At the PET-OMat-S (machine-learned potential) level, Ru₂CoAl₄ (space group No. 166) (+1% uniaxial strain along [11-20]) (remark: without LO-TO splitting) shows a highest zone-center phonon frequency of 341 cm-1.
At the GGA-PBEsol level, La2AuAg3 (space group Pmm2) shows a volume of 23.6 Å³/atom.